DFT results

Q: What does r2SCAN+rVV10 give for v_{W}× (next to 3 S and 3 Te) in orthorhombic S1 Te3 W2 (Pmn21, orthorhombic) (supercell size: 24 atoms)?
A: The average displacement of first-nearest-neighbor atoms away from the defect site is 0.073 Å and the largest atomic shift in the host crystal is 0.444 Å.

Task: estimate the rMS-RPBEl result for Hf5Si3 (P-31m).
Answer: N(E) within ~0.4 eV of E_F 0.467 states/eV per atom

Task: estimate the HISS result for trigonal Cd1 Pb2 Se1 Te2 (P3m1, trigonal).
Answer: calculated electronic band gap 0.85 eV

Q: What does DFT (PBEsol) give for Mo_{Si} in monoclinic Ba1 O8 P2 Si1 (C2/m, monoclinic) (on 1 of 4 sublattice sites)?
A: The substitution energy E_sub is 3.69 eV.

Q: What does DFT (PBEsol) give for the (001) surface of La8Al2Ge (C2/m) (13.4 Å film)?
A: The N(E) within ~0.2 eV of E_F is 1.095 states/eV per atom.

Task: estimate the r2SCAN+SOC result for hexagonal As2 Cu1 Zr6 (P-62m, hexagonal).
Answer: N(E) within ~0.2 eV of E_F 0.827 states/eV per atom

Q: What does r2SCAN+SOC give for the (1 0 0) face of tetragonal Ag1 Au1 Ba1 Mg2 (I4mm, tetragonal) (slab thickness = 8.9 Å)?
A: The WF is 3.24 eV.

Task: estimate the DFT (PBEsol) result for Mg_{In} in spinel cadmium indium oxide (25% Mg doping).
Answer: total spin magnetic moment of the cell 1 μB and maximum local spin moment 0.129 μB

Task: estimate the PET-OMat-S (machine-learned potential) result for Ge substituting for Si in HfSn2SiO8 (I-4m2) (1 in 4).
Answer: substitution energy E_sub 3.23 eV

Task: estimate the DFT-LDA result for monoclinic Ge1 N8 Si4 Sn1 (Pm, monoclinic) (remark: doubtful: it includes the strain energy of another functional's geometry).
Answer: formation energy from the elements -1.00 eV atom⁻¹

Task: estimate the HSE06 hybrid DFT result for the (0 0 1) face of orthorhombic F4 K1 Sm1 (Pnma, orthorhombic) (slab thickness = 7.7 Å).
Answer: calculated electronic band gap 5.57 eV

Task: estimate the r2SCAN meta-GGA result for In_{Sr} (10-fold site) in palmierite-type strontium orthovanadate (on 1 of 6 sublattice sites) (remark: doubtful: the moment doesn't fit the electron count, so bands are partly filled on this k-mesh).
Answer: total spin magnetic moment of the cell 0.875 μB and maximum local spin moment 0.238 μB